DFT results

rVV10 predicts that BaAuF5 (space group P-1, no. 2) (remark: doubtful) has a hole effective mass (harmonic mean over directions) of 1.060 m0.